Simulation summary

Crystal  Space group  Method  Result
NbPd2  I4/mmm  r²SCAN  absolute value of eQV_zz/h at the palladium nucleus 71.0 MHz; highest pure quadrupole resonance frequency of palladium 21.3 MHz
Na2TlVCl6  No. 1  HSE  calculated energy gap 2.6 eV
CuSe2O5 (copper diselenite)  No. 14  r²SCAN  E_form -0.8 eV/atom
KPaV2O8  No. 164  r²SCAN  effective mass of conduction electrons within the a–b plane 1.5 m₀; electron effective mass along [001] 13 m₀